Simulation summary

H₂PO₄⁻-assisted hydrolysis of the Si–N bond in Si(NH₂)₃-NH₂ (a silicon nitride cluster model) in aqueous solution, extra explicit waters: 3, etchant: 1 M, mechanism: associative / r2SCAN-D4/SMD//B3LYP-D4 (remark: this method missed its lab check) / Gibbs energy of the reactant complex relative to the separated reactants (25 °C): 1.1 kJ/mol / Gibbs energy of the first transition state relative to the separated reactants (Si-O forms, 25 °C): 22.2 kJ/mol / Gibbs energy of the first intermediate relative to the separated reactants (adduct, 25 °C): -24.6 kJ/mol / Gibbs energy of the second transition state relative to the separated reactants (2 H transfers, 25 °C): -21.9 kJ/mol / Gibbs energy of the second intermediate relative to the separated reactants (adduct, 25 °C): -58.1 kJ/mol / Gibbs energy of the third transition state relative to the separated reactants (Si-O forms, 25 °C): 17.4 kJ/mol
Ge-Ge bond cleavage by HF in the germanium cluster model Ge(GeH₃)₂F-GeH₃ in water, extra explicit H2O: 3, etchant: 1 mol/L, pathway: direct, no adduct / LC-ωPBE-D3(BJ)/SMD//B3LYP-D4 (remark: this method missed its lab check) / Gibbs energy of the reactant complex relative to the separated reactants (25 °C): 23.0 kJ/mol / Gibbs energy of the transition state relative to the separated reactants (Ge-F forms, Ge-Ge breaks and 4 H transfers, 25 °C): 159.2 kJ/mol / Gibbs energy of the product complex relative to the separated reactants (25 °C): 20.9 kJ/mol
Si–C bond cleavage in the SiC or SiCO cluster model Si(OH)₃-CH₂SiH₃ by F⁻ in aqueous solution, no further explicit waters, etchant at 1 mol/L, associative path / LC-ωPBE-D3(BJ)/SMD//B3LYP-D4 (remark: this method missed its lab check; with so few waters the separated reactants lie too high, so the etchant seems too reactive) / Gibbs energy of the reactant complex relative to the separated reactants (25 °C): -31.8 kJ/mol / Gibbs energy of the first transition state relative to the separated reactants (Si-F forms, 25 °C): -2.8 kJ/mol / Gibbs energy of the intermediate relative to the separated reactants (adduct, 25 °C): -22.6 kJ/mol / Gibbs energy of the second transition state relative to the separated reactants (Si-C breaks and H transfer, 25 °C): 71.9 kJ/mol / Gibbs energy of the product complex relative to the separated reactants (25 °C): -94.4 kJ/mol
ring opening of SiF₂O(SiH₂O), a cluster model of strained SiO₂, by HF₂⁻ in aqueous solution at the Si–O bond of SiF₂-O, extra explicit waters: 3, etchant: 1 M, mechanism: associative / ωB97M-V/C-PCM//B3LYP-D4 (remark: this method missed its lab check) / Gibbs energy of the reactant complex relative to the separated reactants (25 °C): 33.9 kJ/mol / Gibbs energy of the first intermediate relative to the separated reactants (adduct, 25 °C): -30.8 kJ/mol / Gibbs energy of the second transition state relative to the separated reactants (2 H transfers, 25 °C): -26.4 kJ/mol / Gibbs energy of the second intermediate relative to the separated reactants (adduct, 25 °C): -52.4 kJ/mol / Gibbs energy of the third transition state relative to the separated reactants (Si-F forms, Si-O breaks and 4 H transfers, 25 °C): -10.3 kJ/mol / Gibbs energy of the product complex relative to the separated reactants (25 °C): -142.6 kJ/mol
cleavage of the Ge–Ge bond in the Ge cluster model GeH(OH)₂-GeH₃ by aqueous HF₂⁻, extra explicit waters: 3, etchant: 1 M, mechanism: associative / PBE0-D3(BJ)/SMD//B3LYP-D4 (remark: this method missed its lab check) / Gibbs energy of the reactant complex relative to the separated reactants (25 °C): 19.4 kJ/mol / Gibbs energy of the first transition state relative to the separated reactants (Ge-F forms, 25 °C): 47.4 kJ/mol / Gibbs energy of the first intermediate relative to the separated reactants (adduct, 25 °C): 40.9 kJ/mol / Gibbs energy of the second transition state relative to the separated reactants (Ge-Ge breaks, 25 °C): 121.0 kJ/mol / Gibbs energy of the second intermediate relative to the separated reactants (with the bond broken and a new group on the center, 25 °C): 114.0 kJ/mol / Gibbs energy of the third transition state relative to the separated reactants (2 H transfers, 25 °C): 113.5 kJ/mol
the aqueous cleavage of the Si-N bond of Si(NHSiH3)2(NH2)-NH2 (a cluster model of silicon nitride) by HF with H3O⁺, 3 further explicit waters, etchant at 1 mol/L, its parts already together, associative path / r2SCAN-D4/SMD//B3LYP-D4 (remark: this method missed its lab check) / Gibbs energy of the reactant complex relative to the separated reactants (25 °C): -27.9 kJ/mol / Gibbs energy of the first transition state relative to the separated reactants (Si-F forms and 2 H transfers, 25 °C): -14.3 kJ/mol / Gibbs energy of the first intermediate relative to the separated reactants (adduct, 25 °C): -63.0 kJ/mol / Gibbs energy of the second intermediate relative to the separated reactants (adduct, 25 °C): -99.5 kJ/mol / Gibbs energy of the product complex relative to the separated reactants (25 °C): -151.9 kJ/mol
neutral hydrolysis of the B–O bond of the borosilicate glass model cluster B(OH)₂–OSi(OH)₃ in water, extra explicit H2O: 3, medium: pure water, mechanism: associative / r2SCAN-D4/SMD//B3LYP-D4 (remark: this method missed its lab check) / Gibbs energy of the reactant complex relative to the separated reactants (25 °C): 2.4 kJ/mol / Gibbs energy of the first transition state relative to the separated reactants (B-O forms, 25 °C): 34.1 kJ/mol / Gibbs energy of the first intermediate relative to the separated reactants (adduct, 25 °C): 25.2 kJ/mol / Gibbs energy of the second transition state relative to the separated reactants (H transfer, 25 °C): 32.3 kJ/mol / Gibbs energy of the second intermediate relative to the separated reactants (adduct, 25 °C): 30.9 kJ/mol / Gibbs energy of the third transition state relative to the separated reactants (B-O breaks and H transfer, 25 °C): 41.6 kJ/mol
aqueous Si(OH)F₂-OSiH₃ + F⁻ reaction (Si–O cleavage, SiO₂ cluster model), extra explicit waters: 3, etchant: 1 M, mechanism: associative / DLPNO-CCSD(T)/CBS//B3LYP-D4 plus ωB97M-V/SMD solvation (remark: this method missed its lab check) / Gibbs energy of the reactant complex relative to the separated reactants (25 °C): 15.4 kJ/mol / Gibbs energy of the first intermediate relative to the separated reactants (adduct, 25 °C): -11.7 kJ/mol / Gibbs energy of the second transition state relative to the separated reactants (Si-O forms, 25 °C): 18.2 kJ/mol / Gibbs energy of the second intermediate relative to the separated reactants (adduct, 25 °C): 22.9 kJ/mol / Gibbs energy of the third transition state relative to the separated reactants (2 H transfers, 25 °C): 69.7 kJ/mol / Gibbs energy of the third intermediate relative to the separated reactants (adduct, 25 °C): 45.0 kJ/mol